Relaxed structures from a DFT study of the ligand transfer F* + Al(CH3)2(OCH3) → OCH3* + AlF(CH3)2, which hands OCH3 to a top Zn atom (originally bonded to 4 F and 1 O) on fluorinated wurtzite ZnO(10-10), with 11.9 F per nm²

They can include metastable forms and reference structures, such as a clean host or a free molecule. Learned potentials proposed many of the starting structures, and made any amorphous part.

A slab (AlC3F32H9O49Zn64), relaxed in r2SCAN+rVV10 with the first 72 atoms held:
158
Lattice="12.232 0 0 -5.4269 10.9622 0 0 0 30" pbc="T T F"
F 7.604 2.604 6
F 3.189 5.344 6
F -1.225 8.085 6
F 6.592 10.825 6
F 5.708 0.108 6.566
F 1.293 2.848 6.566
F 9.11 5.589 6.566
F 4.696 8.329 6.566
Zn 0.763 1.065 7.164
Zn 8.58 3.806 7.164
Zn 4.166 6.546 7.164
Zn -0.249 9.287 7.164
Zn 6.806 1.475 7.353
Zn 2.391 4.216 7.353
Zn -2.023 6.957 7.353
Zn 5.794 9.697 7.353
O 2.419 0.333 7.753
O 10.237 3.073 7.753
O 5.822 5.814 7.753
O 1.407 8.554 7.753
F 8.484 0.379 7.923
F 4.069 3.119 7.923
F -0.345 5.86 7.923
F 7.472 8.6 7.923
O 11.643 0.29 8.563
Zn 10.093 1.431 8.645
O 7.228 3.031 8.563
Zn 5.678 4.171 8.645
O 2.813 5.771 8.563
Zn 1.264 6.912 8.645
O -1.601 8.512 8.563
Zn -3.151 9.652 8.645
Zn 3.641 1.34 8.679
Zn -0.774 4.081 8.679
Zn 7.043 6.822 8.679
Zn 2.629 9.562 8.679
F 5.519 0.695 8.988
F 1.105 3.436 8.988
F 8.922 6.176 8.988
F 4.507 8.917 8.988
Zn 12.2 0.006 10.413
Zn 7.785 2.747 10.413
Zn 3.371 5.487 10.413
Zn -1.044 8.228 10.413
O 9.46 1.704 10.505
O 5.045 4.444 10.505
O 0.63 7.185 10.505
O -3.784 9.925 10.505
O 3.331 1.725 10.573
O -1.083 4.466 10.573
O 6.734 7.206 10.573
O 2.319 9.947 10.573
Zn 6.114 0.017 10.766
Zn 1.699 2.757 10.766
Zn -2.716 5.498 10.766
Zn 5.102 8.238 10.766
Zn 9.171 0.023 11.44
Zn 10.832 2.724 11.447
Zn 4.756 2.763 11.44
Zn 0.342 5.504 11.44
Zn 6.417 5.465 11.447
Zn -4.073 8.244 11.44
Zn 2.002 8.205 11.447
Zn -2.412 10.946 11.447
O 0.27 1.677 11.48
O 6.446 1.766 11.519
O 8.087 4.417 11.48
O 2.031 4.507 11.519
O -2.384 7.247 11.519
O 3.673 7.158 11.48
O -0.742 9.898 11.48
O 5.433 9.988 11.519
O 2.48 0.289 13.346
O 8.664 0.394 13.308
Zn 0.801 1.331 13.349
O 10.31 3.035 13.347
O 4.243 3.131 13.306
Zn 8.614 4.043 13.333
O 5.884 5.777 13.339
O -0.159 5.874 13.318
Zn 4.201 6.808 13.343
O 1.475 8.521 13.341
O 7.667 8.611 13.314
Zn 6.985 1.408 13.372
Zn 2.562 4.15 13.376
Zn -1.844 6.896 13.383
Zn -0.217 9.545 13.35
Zn 5.987 9.625 13.371
Zn 3.907 1.379 14.049
Zn 7.333 6.853 14.04
Zn 2.903 9.606 14.047
Zn -0.508 4.132 14.075
O 5.549 0.347 14.199
O 1.128 3.086 14.224
O 8.953 5.79 14.172
O 4.537 8.566 14.202
O 11.666 0.338 14.317
O 7.267 3.065 14.344
O 2.841 5.821 14.329
Zn 9.995 1.372 14.419
Zn 5.591 4.103 14.404
Zn 1.164 6.867 14.431
O -1.534 8.545 14.355
Zn -3.215 9.573 14.442
F 3.323 2.06 15.833
F 6.703 7.505 15.813
F 2.3 10.258 15.84
F -1.107 4.831 15.865
Zn 1.436 2.715 16.121
Zn 9.207 5.422 16.079
Zn 4.842 8.175 16.087
Zn 0.409 10.92 16.086
Zn 0.07 0.066 16.158
Zn 7.891 2.788 16.203
Zn 3.487 5.518 16.161
O 9.448 1.653 16.274
O 5.037 4.379 16.252
O 0.665 7.161 16.303
Zn -0.968 8.225 16.273
O -3.816 9.903 16.267
F -2.772 7.306 16.546
F 6.278 1.724 16.897
F 1.873 4.488 16.893
F 5.275 9.947 16.87
O -0.818 9.941 17.024
O 0.248 1.689 17.069
O 8.031 4.438 17.087
O 3.689 7.146 17.079
Zn 9.043 0.087 17.456
Zn 4.607 2.828 17.458
Zn 0.164 5.601 17.487
Zn 7.965 8.336 17.45
Zn 6.364 5.186 17.636
Zn 2.026 7.907 17.612
Zn 10.822 2.398 17.672
Zn -2.461 10.656 17.657
F 3.509 1.474 18.27
F -0.77 4.113 18.3
F 6.877 6.966 18.259
F 2.577 9.656 18.265
F -1.138 6.968 18.446
F 9.85 1.19 18.831
F 5.34 4.016 18.816
F -3.402 9.408 18.816
O 1.288 6.608 19.009
H 3.148 5.669 19.139
H 0.206 9.75 19.337
C 2.298 5.904 19.779
Al -0.23 7.268 19.942
H 1.867 4.986 20.179
C -0.052 9.185 20.236
H 2.639 6.537 20.599
H -1.009 9.582 20.594
H -0.723 4.948 20.935
H 0.695 9.43 20.997
C -0.69 5.972 21.318
H -1.678 6.184 21.737
H 0.011 5.986 22.158

A slab (AlC3F32H9O49Zn64), relaxed in r2SCAN+rVV10 with the first 72 atoms held:
158
Lattice="12.232 0 0 -5.4269 10.9622 0 0 0 30" pbc="T T F"
F 7.604 2.604 6
F 3.189 5.344 6
F -1.225 8.085 6
F 6.592 10.825 6
F 5.708 0.108 6.566
F 1.293 2.848 6.566
F 9.11 5.589 6.566
F 4.696 8.329 6.566
Zn 0.763 1.065 7.164
Zn 8.58 3.806 7.164
Zn 4.166 6.546 7.164
Zn -0.249 9.287 7.164
Zn 6.806 1.475 7.353
Zn 2.391 4.216 7.353
Zn -2.023 6.957 7.353
Zn 5.794 9.697 7.353
O 2.419 0.333 7.753
O 10.237 3.073 7.753
O 5.822 5.814 7.753
O 1.407 8.554 7.753
F 8.484 0.379 7.923
F 4.069 3.119 7.923
F -0.345 5.86 7.923
F 7.472 8.6 7.923
O 11.643 0.29 8.563
Zn 10.093 1.431 8.645
O 7.228 3.031 8.563
Zn 5.678 4.171 8.645
O 2.813 5.771 8.563
Zn 1.264 6.912 8.645
O -1.601 8.512 8.563
Zn -3.151 9.652 8.645
Zn 3.641 1.34 8.679
Zn -0.774 4.081 8.679
Zn 7.043 6.822 8.679
Zn 2.629 9.562 8.679
F 5.519 0.695 8.988
F 1.105 3.436 8.988
F 8.922 6.176 8.988
F 4.507 8.917 8.988
Zn 12.2 0.006 10.413
Zn 7.785 2.747 10.413
Zn 3.371 5.487 10.413
Zn -1.044 8.228 10.413
O 9.46 1.704 10.505
O 5.045 4.444 10.505
O 0.63 7.185 10.505
O -3.784 9.925 10.505
O 3.331 1.725 10.573
O -1.083 4.466 10.573
O 6.734 7.206 10.573
O 2.319 9.947 10.573
Zn 6.114 0.017 10.766
Zn 1.699 2.757 10.766
Zn -2.716 5.498 10.766
Zn 5.102 8.238 10.766
Zn 9.171 0.023 11.44
Zn 10.832 2.724 11.447
Zn 4.756 2.763 11.44
Zn 0.342 5.504 11.44
Zn 6.417 5.465 11.447
Zn -4.073 8.244 11.44
Zn 2.002 8.205 11.447
Zn -2.412 10.946 11.447
O 0.27 1.677 11.48
O 6.446 1.766 11.519
O 8.087 4.417 11.48
O 2.031 4.507 11.519
O -2.384 7.247 11.519
O 3.673 7.158 11.48
O -0.742 9.898 11.48
O 5.433 9.988 11.519
O 2.479 0.288 13.346
O 8.664 0.394 13.308
Zn 0.801 1.33 13.349
O 10.31 3.036 13.347
O 4.242 3.131 13.305
Zn 8.614 4.043 13.333
O 5.884 5.777 13.339
O -0.159 5.875 13.317
Zn 4.201 6.808 13.343
O 1.475 8.522 13.34
O 7.668 8.612 13.314
Zn 6.985 1.408 13.372
Zn 2.562 4.15 13.376
Zn -1.844 6.898 13.384
Zn -0.218 9.544 13.351
Zn 5.988 9.625 13.371
Zn 3.907 1.378 14.049
Zn 7.333 6.854 14.04
Zn 2.903 9.606 14.047
Zn -0.507 4.133 14.074
O 5.549 0.347 14.198
O 1.128 3.086 14.224
O 8.952 5.79 14.17
O 4.536 8.566 14.203
O 11.665 0.339 14.317
O 7.266 3.065 14.344
O 2.84 5.822 14.328
Zn 9.995 1.373 14.418
Zn 5.591 4.103 14.403
Zn 1.163 6.868 14.43
O -1.533 8.544 14.359
Zn -3.214 9.572 14.444
F 3.321 2.057 15.833
F 6.703 7.504 15.813
F 2.3 10.26 15.84
F -1.107 4.837 15.862
Zn 1.435 2.713 16.12
Zn 9.205 5.421 16.077
Zn 4.843 8.175 16.087
Zn 0.409 10.92 16.085
Zn 0.066 0.068 16.16
Zn 7.888 2.79 16.203
Zn 3.486 5.517 16.159
O 9.447 1.655 16.273
O 5.036 4.377 16.251
O 0.668 7.163 16.301
Zn -0.969 8.223 16.284
O -3.82 9.905 16.268
F -2.777 7.305 16.544
F 6.277 1.724 16.898
F 1.873 4.487 16.892
F 5.273 9.947 16.869
O -0.821 9.944 17.021
O 0.244 1.692 17.07
O 8.029 4.44 17.087
O 3.693 7.143 17.081
Zn 9.04 0.089 17.455
Zn 4.606 2.828 17.458
Zn 0.166 5.603 17.486
Zn 7.965 8.337 17.452
Zn 6.361 5.189 17.635
Zn 2.03 7.905 17.61
Zn 10.817 2.402 17.67
Zn -2.464 10.659 17.654
F 3.506 1.477 18.27
F -0.779 4.12 18.297
F 6.873 6.969 18.257
F 2.581 9.654 18.263
F -1.133 6.995 18.435
F 9.845 1.193 18.83
F 5.337 4.02 18.815
F -3.394 9.404 18.816
O 1.285 6.605 19.006
H 3.139 5.656 19.141
H 0.173 9.765 19.319
C 2.291 5.9 19.78
Al -0.227 7.283 19.936
H 1.855 4.989 20.188
C -0.013 9.194 20.232
H 2.637 6.538 20.595
H -0.935 9.593 20.671
H -0.771 4.97 20.912
H 0.796 9.431 20.93
C -0.711 5.989 21.304
H -1.69 6.221 21.733
H -0.005 5.977 22.14

A slab (AlC3F32H9O49Zn64), relaxed in r2SCAN+rVV10 with the first 72 atoms held:
158
Lattice="12.232 0 0 -5.4269 10.9622 0 0 0 30" pbc="T T F"
F 7.604 2.604 6
F 3.189 5.344 6
F -1.225 8.085 6
F 6.592 10.825 6
F 5.708 0.108 6.566
F 1.293 2.848 6.566
F 9.11 5.589 6.566
F 4.696 8.329 6.566
Zn 0.763 1.065 7.164
Zn 8.58 3.806 7.164
Zn 4.166 6.546 7.164
Zn -0.249 9.287 7.164
Zn 6.806 1.475 7.353
Zn 2.391 4.216 7.353
Zn -2.023 6.957 7.353
Zn 5.794 9.697 7.353
O 2.419 0.333 7.753
O 10.237 3.073 7.753
O 5.822 5.814 7.753
O 1.407 8.554 7.753
F 8.484 0.379 7.923
F 4.069 3.119 7.923
F -0.345 5.86 7.923
F 7.472 8.6 7.923
O 11.643 0.29 8.563
Zn 10.093 1.431 8.645
O 7.228 3.031 8.563
Zn 5.678 4.171 8.645
O 2.813 5.771 8.563
Zn 1.264 6.912 8.645
O -1.601 8.512 8.563
Zn -3.151 9.652 8.645
Zn 3.641 1.34 8.679
Zn -0.774 4.081 8.679
Zn 7.043 6.822 8.679
Zn 2.629 9.562 8.679
F 5.519 0.695 8.988
F 1.105 3.436 8.988
F 8.922 6.176 8.988
F 4.507 8.917 8.988
Zn 12.2 0.006 10.413
Zn 7.785 2.747 10.413
Zn 3.371 5.487 10.413
Zn -1.044 8.228 10.413
O 9.46 1.704 10.505
O 5.045 4.444 10.505
O 0.63 7.185 10.505
O -3.784 9.925 10.505
O 3.331 1.725 10.573
O -1.083 4.466 10.573
O 6.734 7.206 10.573
O 2.319 9.947 10.573
Zn 6.114 0.017 10.766
Zn 1.699 2.757 10.766
Zn -2.716 5.498 10.766
Zn 5.102 8.238 10.766
Zn 9.171 0.023 11.44
Zn 10.832 2.724 11.447
Zn 4.756 2.763 11.44
Zn 0.342 5.504 11.44
Zn 6.417 5.465 11.447
Zn -4.073 8.244 11.44
Zn 2.002 8.205 11.447
Zn -2.412 10.946 11.447
O 0.27 1.677 11.48
O 6.446 1.766 11.519
O 8.087 4.417 11.48
O 2.031 4.507 11.519
O -2.384 7.247 11.519
O 3.673 7.158 11.48
O -0.742 9.898 11.48
O 5.433 9.988 11.519
O 2.483 0.293 13.346
O 8.66 0.387 13.311
O 4.243 3.134 13.307
Zn 8.611 4.042 13.334
O 5.875 5.767 13.339
O -0.155 5.87 13.322
Zn 4.186 6.794 13.347
O 1.474 8.506 13.346
O 7.673 8.615 13.309
Zn -0.206 9.548 13.349
Zn 0.808 1.344 13.353
Zn 6.985 1.414 13.374
O 10.308 3.036 13.351
Zn 2.559 4.15 13.381
Zn -1.83 6.898 13.374
Zn 5.996 9.629 13.36
Zn 7.323 6.852 14.008
Zn 2.913 9.591 14.037
Zn 3.905 1.386 14.063
Zn -0.51 4.133 14.088
O 5.548 0.35 14.197
O 1.126 3.091 14.24
O 8.952 5.806 14.152
O 4.554 8.559 14.177
O 11.672 0.338 14.307
O 7.265 3.07 14.35
O 2.83 5.816 14.342
Zn 9.999 1.364 14.413
Zn 5.581 4.102 14.426
O -1.526 8.542 14.354
Zn -3.203 9.572 14.427
Zn 1.155 6.857 14.457
F 3.32 2.081 15.839
F 6.755 7.484 15.807
F 2.279 10.183 15.837
F -1.119 4.853 15.867
Zn 9.196 5.44 16.042
Zn 0.102 0.033 16.129
Zn 4.898 8.167 16.054
Zn 0.416 10.933 16.084
Zn 1.434 2.755 16.152
Zn 7.912 2.789 16.207
Zn 3.45 5.513 16.198
O 9.451 1.63 16.272
O 5.011 4.383 16.271
O 0.652 7.167 16.343
Zn -0.95 8.261 16.263
O -3.792 9.862 16.259
F -2.666 7.267 16.679
F 5.293 9.941 16.846
F 6.297 1.725 16.886
F 1.79 4.551 16.907
O 3.702 7.179 17.022
O -0.823 9.966 17.02
O 0.301 1.634 17.061
O 8.023 4.457 17.054
Zn 9.058 0.079 17.453
Zn 4.622 2.819 17.481
Zn 2.067 8.012 17.491
Zn 7.989 8.32 17.453
Zn 6.353 5.187 17.634
Zn 0.05 5.641 17.559
Zn 10.866 2.309 17.67
Zn -2.47 10.668 17.665
F 3.507 1.477 18.274
F -0.743 4.002 18.276
F 6.886 6.962 18.255
F 2.569 9.705 18.277
H -2.787 5.649 18.668
F 9.879 1.144 18.842
F 5.446 3.948 18.82
F -3.404 9.413 18.82
O -0.985 6.69 18.881
F 1.526 6.845 19.019
H 0.114 9.758 19.295
C -2.243 6.235 19.409
H -2.843 7.101 19.699
Al 0.191 7.315 20.147
H -2.082 5.597 20.28
C 0.096 9.257 20.267
H -0.847 9.542 20.749
H 0.902 9.688 20.869
H 0.237 5.073 21.414
C 0.261 6.132 21.692
H 1.181 6.289 22.262
H -0.565 6.299 22.389

A slab (CF31H3O49Zn64), relaxed in r2SCAN+rVV10 with the first 72 atoms held:
148
Lattice="12.232 0 0 -5.4269 10.9622 0 0 0 30" pbc="T T F"
F 7.604 2.604 6
F 3.189 5.344 6
F -1.225 8.085 6
F 6.592 10.825 6
F 5.708 0.108 6.566
F 1.293 2.848 6.566
F 9.11 5.589 6.566
F 4.696 8.329 6.566
Zn 0.763 1.065 7.164
Zn 8.58 3.806 7.164
Zn 4.166 6.546 7.164
Zn -0.249 9.287 7.164
Zn 6.806 1.475 7.353
Zn 2.391 4.216 7.353
Zn -2.023 6.957 7.353
Zn 5.794 9.697 7.353
O 2.419 0.333 7.753
O 10.237 3.073 7.753
O 5.822 5.814 7.753
O 1.407 8.554 7.753
F 8.484 0.379 7.923
F 4.069 3.119 7.923
F -0.345 5.86 7.923
F 7.472 8.6 7.923
O 11.643 0.29 8.563
Zn 10.093 1.431 8.645
O 7.228 3.031 8.563
Zn 5.678 4.171 8.645
O 2.813 5.771 8.563
Zn 1.264 6.912 8.645
O -1.601 8.512 8.563
Zn -3.151 9.652 8.645
Zn 3.641 1.34 8.679
Zn -0.774 4.081 8.679
Zn 7.043 6.822 8.679
Zn 2.629 9.562 8.679
F 5.519 0.695 8.988
F 1.105 3.436 8.988
F 8.922 6.176 8.988
F 4.507 8.917 8.988
Zn 12.2 0.006 10.413
Zn 7.785 2.747 10.413
Zn 3.371 5.487 10.413
Zn -1.044 8.228 10.413
O 9.46 1.704 10.505
O 5.045 4.444 10.505
O 0.63 7.185 10.505
O -3.784 9.925 10.505
O 3.331 1.725 10.573
O -1.083 4.466 10.573
O 6.734 7.206 10.573
O 2.319 9.947 10.573
Zn 6.114 0.017 10.766
Zn 1.699 2.757 10.766
Zn -2.716 5.498 10.766
Zn 5.102 8.238 10.766
Zn 9.171 0.023 11.44
Zn 10.832 2.724 11.447
Zn 4.756 2.763 11.44
Zn 0.342 5.504 11.44
Zn 6.417 5.465 11.447
Zn -4.073 8.244 11.44
Zn 2.002 8.205 11.447
Zn -2.412 10.946 11.447
O 0.27 1.677 11.48
O 6.446 1.766 11.519
O 8.087 4.417 11.48
O 2.031 4.507 11.519
O -2.384 7.247 11.519
O 3.673 7.158 11.48
O -0.742 9.898 11.48
O 5.433 9.988 11.519
O 2.485 0.291 13.343
O 8.659 0.389 13.304
Zn 0.799 1.316 13.343
O 10.289 3.03 13.328
O 4.253 3.131 13.307
O 5.894 5.788 13.347
O -0.167 5.882 13.298
Zn 4.206 6.815 13.349
O 1.462 8.518 13.342
O 7.653 8.597 13.315
Zn -0.224 9.548 13.348
Zn 6.982 1.41 13.374
Zn 8.614 4.081 13.358
Zn 2.584 4.159 13.37
Zn -1.858 6.883 13.386
Zn 5.979 9.626 13.378
Zn -0.485 4.106 13.984
Zn 2.894 9.603 14.049
Zn 3.909 1.383 14.056
Zn 7.342 6.844 14.085
O 5.544 0.341 14.213
O 1.15 3.077 14.184
O 4.533 8.57 14.214
O 11.677 0.333 14.339
O 7.25 3.08 14.324
O 2.846 5.823 14.334
O 8.972 5.805 14.27
O -1.577 8.557 14.339
Zn 9.997 1.367 14.41
Zn 5.579 4.12 14.417
Zn 1.162 6.85 14.422
Zn -3.256 9.593 14.426
F 3.301 2.061 15.834
F -1.04 4.72 15.767
F 6.714 7.552 15.843
F 2.306 10.272 15.832
Zn 1.417 2.736 16.086
Zn 4.828 8.211 16.11
Zn 0.427 10.925 16.105
Zn 0.071 0.102 16.209
O 9.426 1.67 16.247
Zn 7.873 2.806 16.176
Zn 9.349 5.387 16.187
Zn 3.463 5.552 16.194
Zn -0.934 8.283 16.186
O 5.01 4.404 16.262
O 0.612 7.138 16.275
O -3.815 9.902 16.275
F 6.263 1.743 16.881
F 1.843 4.499 16.893
F -2.541 7.216 16.893
F 5.272 9.979 16.895
O 0.181 1.775 17.049
O 8.021 4.451 17.059
O 3.634 7.2 17.072
O -0.779 9.93 17.07
Zn 9.042 0.133 17.478
Zn 4.597 2.842 17.464
Zn 0.154 5.595 17.483
Zn 8.009 8.318 17.455
Zn 10.757 2.56 17.599
Zn 6.365 5.187 17.634
Zn 1.974 7.927 17.658
Zn -2.441 10.651 17.651
O -1.199 4.414 18.213
F 3.511 1.47 18.263
F 6.932 6.948 18.269
F 2.531 9.71 18.261
F 9.837 1.306 18.799
F 5.404 3.975 18.814
F 1.015 6.714 18.834
F -3.391 9.42 18.816
C -1.655 4.676 19.557
H 9.573 4.265 19.679
H -1.691 5.753 19.732
H -0.984 4.22 20.287

A slab (AlC3F32H9O49Zn64), relaxed in r2SCAN+rVV10 with the first 72 atoms held:
158
Lattice="12.232 0 0 -5.4269 10.9622 0 0 0 30" pbc="T T F"
F 7.604 2.604 6
F 3.189 5.344 6
F -1.225 8.085 6
F 6.592 10.825 6
F 5.708 0.108 6.566
F 1.293 2.848 6.566
F 9.11 5.589 6.566
F 4.696 8.329 6.566
Zn 0.763 1.065 7.164
Zn 8.58 3.806 7.164
Zn 4.166 6.546 7.164
Zn -0.249 9.287 7.164
Zn 6.806 1.475 7.353
Zn 2.391 4.216 7.353
Zn -2.023 6.957 7.353
Zn 5.794 9.697 7.353
O 2.419 0.333 7.753
O 10.237 3.073 7.753
O 5.822 5.814 7.753
O 1.407 8.554 7.753
F 8.484 0.379 7.923
F 4.069 3.119 7.923
F -0.345 5.86 7.923
F 7.472 8.6 7.923
O 11.643 0.29 8.563
Zn 10.093 1.431 8.645
O 7.228 3.031 8.563
Zn 5.678 4.171 8.645
O 2.813 5.771 8.563
Zn 1.264 6.912 8.645
O -1.601 8.512 8.563
Zn -3.151 9.652 8.645
Zn 3.641 1.34 8.679
Zn -0.774 4.081 8.679
Zn 7.043 6.822 8.679
Zn 2.629 9.562 8.679
F 5.519 0.695 8.988
F 1.105 3.436 8.988
F 8.922 6.176 8.988
F 4.507 8.917 8.988
Zn 12.2 0.006 10.413
Zn 7.785 2.747 10.413
Zn 3.371 5.487 10.413
Zn -1.044 8.228 10.413
O 9.46 1.704 10.505
O 5.045 4.444 10.505
O 0.63 7.185 10.505
O -3.784 9.925 10.505
O 3.331 1.725 10.573
O -1.083 4.466 10.573
O 6.734 7.206 10.573
O 2.319 9.947 10.573
Zn 6.114 0.017 10.766
Zn 1.699 2.757 10.766
Zn -2.716 5.498 10.766
Zn 5.102 8.238 10.766
Zn 9.171 0.023 11.44
Zn 10.832 2.724 11.447
Zn 4.756 2.763 11.44
Zn 0.342 5.504 11.44
Zn 6.417 5.465 11.447
Zn -4.073 8.244 11.44
Zn 2.002 8.205 11.447
Zn -2.412 10.946 11.447
O 0.27 1.677 11.48
O 6.446 1.766 11.519
O 8.087 4.417 11.48
O 2.031 4.507 11.519
O -2.384 7.247 11.519
O 3.673 7.158 11.48
O -0.742 9.898 11.48
O 5.433 9.988 11.519
O 2.489 0.289 13.347
O 8.656 0.392 13.304
Zn 0.793 1.297 13.334
O 10.285 3.025 13.327
O 4.259 3.133 13.318
O 5.896 5.784 13.345
O -0.152 5.882 13.304
Zn 4.207 6.813 13.35
O 1.465 8.514 13.346
O 7.649 8.602 13.317
Zn 6.978 1.413 13.378
Zn 8.611 4.072 13.354
Zn 2.581 4.161 13.375
Zn -1.839 6.885 13.375
Zn -0.214 9.556 13.351
Zn 5.976 9.631 13.376
Zn -0.483 4.104 13.971
Zn 3.904 1.389 14.067
O 1.141 3.058 14.146
Zn 7.342 6.847 14.068
Zn 2.888 9.607 14.054
O 5.54 0.35 14.227
O 8.975 5.811 14.235
O 4.533 8.575 14.203
O 11.677 0.328 14.35
O 7.246 3.083 14.333
O 2.878 5.812 14.347
O -1.58 8.562 14.32
Zn 9.996 1.365 14.417
Zn 5.578 4.13 14.427
Zn 1.192 6.835 14.437
Zn -3.254 9.591 14.426
F 3.272 2.107 15.843
F -1.062 4.682 15.761
F 2.309 10.293 15.835
F 6.689 7.461 15.857
Zn 1.35 2.722 16.053
Zn 9.357 5.395 16.133
Zn 4.813 8.201 16.09
Zn 0.434 10.952 16.128
Zn 0.071 0.082 16.22
Zn 7.873 2.794 16.183
Zn -0.928 8.281 16.156
O 9.424 1.66 16.256
O 5.055 4.433 16.307
Zn 3.427 5.513 16.256
O 0.608 7.148 16.271
O -3.812 9.882 16.28
F 1.668 4.573 16.619
F 6.228 1.792 16.89
F -2.538 7.211 16.871
F 5.278 9.954 16.897
O 8.066 4.451 17.042
O 3.607 7.205 17.043
O 0.173 1.752 17.066
O -0.752 9.906 17.059
Zn 4.504 2.866 17.421
Zn 9.053 0.119 17.488
Zn 6.433 5.283 17.504
Zn 0.119 5.61 17.474
Zn 8.031 8.319 17.456
Zn 10.752 2.558 17.61
Zn 1.962 7.925 17.674
Zn -2.408 10.604 17.671
O -1.169 4.392 18.239
F 3.652 1.362 18.275
F 6.969 6.969 18.296
F 2.529 9.708 18.265
F 3.318 4.113 18.536
F 9.844 1.293 18.809
F 0.979 6.721 18.836
F -3.365 9.396 18.836
F 5.749 4.09 19.009
H 4.57 7.017 19.419
H 9.473 4.742 19.527
C -1.669 4.669 19.564
H -1.254 5.61 19.93
Al 4.271 4.514 19.989
H -1.384 3.87 20.252
C 4.23 6.436 20.28
H 3.203 6.756 20.492
H 4.183 2.13 20.914
H 4.839 6.741 21.136
C 4.044 3.131 21.331
H 3.045 3.152 21.776
H 4.755 3.24 22.156

A slab (AlC3F32H9O49Zn64), relaxed in r2SCAN+rVV10 with the first 72 atoms held:
158
Lattice="12.232 0 0 -5.4269 10.9622 0 0 0 30" pbc="T T F"
F 7.604 2.604 6
F 3.189 5.344 6
F -1.225 8.085 6
F 6.592 10.825 6
F 5.708 0.108 6.566
F 1.293 2.848 6.566
F 9.11 5.589 6.566
F 4.696 8.329 6.566
Zn 0.763 1.065 7.164
Zn 8.58 3.806 7.164
Zn 4.166 6.546 7.164
Zn -0.249 9.287 7.164
Zn 6.806 1.475 7.353
Zn 2.391 4.216 7.353
Zn -2.023 6.957 7.353
Zn 5.794 9.697 7.353
O 2.419 0.333 7.753
O 10.237 3.073 7.753
O 5.822 5.814 7.753
O 1.407 8.554 7.753
F 8.484 0.379 7.923
F 4.069 3.119 7.923
F -0.345 5.86 7.923
F 7.472 8.6 7.923
O 11.643 0.29 8.563
Zn 10.093 1.431 8.645
O 7.228 3.031 8.563
Zn 5.678 4.171 8.645
O 2.813 5.771 8.563
Zn 1.264 6.912 8.645
O -1.601 8.512 8.563
Zn -3.151 9.652 8.645
Zn 3.641 1.34 8.679
Zn -0.774 4.081 8.679
Zn 7.043 6.822 8.679
Zn 2.629 9.562 8.679
F 5.519 0.695 8.988
F 1.105 3.436 8.988
F 8.922 6.176 8.988
F 4.507 8.917 8.988
Zn 12.2 0.006 10.413
Zn 7.785 2.747 10.413
Zn 3.371 5.487 10.413
Zn -1.044 8.228 10.413
O 9.46 1.704 10.505
O 5.045 4.444 10.505
O 0.63 7.185 10.505
O -3.784 9.925 10.505
O 3.331 1.725 10.573
O -1.083 4.466 10.573
O 6.734 7.206 10.573
O 2.319 9.947 10.573
Zn 6.114 0.017 10.766
Zn 1.699 2.757 10.766
Zn -2.716 5.498 10.766
Zn 5.102 8.238 10.766
Zn 9.171 0.023 11.44
Zn 10.832 2.724 11.447
Zn 4.756 2.763 11.44
Zn 0.342 5.504 11.44
Zn 6.417 5.465 11.447
Zn -4.073 8.244 11.44
Zn 2.002 8.205 11.447
Zn -2.412 10.946 11.447
O 0.27 1.677 11.48
O 6.446 1.766 11.519
O 8.087 4.417 11.48
O 2.031 4.507 11.519
O -2.384 7.247 11.519
O 3.673 7.158 11.48
O -0.742 9.898 11.48
O 5.433 9.988 11.519
O 2.49 0.279 13.343
O 8.64 0.367 13.328
Zn 0.804 1.295 13.329
O 10.272 3.019 13.319
O 4.262 3.149 13.307
O -0.173 5.883 13.294
O 1.438 8.496 13.327
O 7.665 8.582 13.326
Zn -0.23 9.543 13.348
Zn 6.98 1.419 13.368
Zn 8.614 4.105 13.374
Zn 2.601 4.187 13.365
O 5.911 5.807 13.357
Zn 4.221 6.832 13.352
Zn -1.868 6.878 13.397
Zn 5.994 9.619 13.376
Zn -0.466 4.079 13.908
Zn 3.902 1.4 14.031
O 1.174 3.063 14.128
Zn 7.379 6.826 14.127
Zn 2.867 9.576 14.05
O 5.536 0.351 14.192
O 4.535 8.593 14.209
O 11.676 0.336 14.338
O 7.231 3.091 14.304
O 9.009 5.79 14.337
O 2.836 5.856 14.321
Zn 9.994 1.36 14.398
Zn 5.572 4.147 14.435
Zn 1.136 6.851 14.436
O -1.572 8.552 14.355
Zn -3.252 9.589 14.44
F -0.937 4.626 15.715
F 3.308 2.051 15.823
F 6.706 7.604 15.847
F 2.066 9.893 15.853
Zn 1.434 2.75 16.026
Zn 5.783 0.004 16.082
Zn 4.843 8.285 16.116
Zn 0.09 0.157 16.207
O 9.399 1.698 16.233
Zn 7.834 2.829 16.158
Zn 3.436 5.639 16.197
Zn -0.965 8.297 16.219
O 4.951 4.453 16.266
Zn 9.437 5.356 16.298
O 0.584 7.135 16.323
O -3.82 9.939 16.282
F 1.838 4.52 16.796
F 6.223 1.767 16.852
F -2.583 7.258 16.9
F 5.31 10.039 16.932
O 0.152 1.86 17.005
O 7.929 4.498 16.974
O 3.542 7.329 17.001
O -0.803 9.952 17.08
Zn 0.145 5.577 17.412
Zn 1.962 8.29 17.436
Zn 10.769 2.719 17.51
Zn 4.556 2.88 17.459
Zn 7.975 8.351 17.458
Zn 9.191 0.313 17.594
Zn 6.319 5.226 17.636
Zn -2.453 10.67 17.683
O -1.524 4.639 18.001
F 3.472 1.505 18.263
F 6.879 6.986 18.273
F 2.668 9.962 18.298
F 9.937 1.566 18.849
F 5.39 3.985 18.813
F -3.427 9.443 18.83
F 0.832 7.985 19.012
F 0.944 5.453 19.199
C -2.063 4.914 19.318
H 9.215 4.396 19.42
H -2.223 5.989 19.423
H 3.779 6.716 19.471
H -1.368 4.577 20.086
Al 1.338 6.825 20.273
C 3.278 6.931 20.421
H 3.616 7.923 20.736
H 3.667 6.216 21.151
H -0.948 7.082 21.428
C 0.073 6.861 21.75
H 0.043 5.907 22.285
H 0.338 7.621 22.49
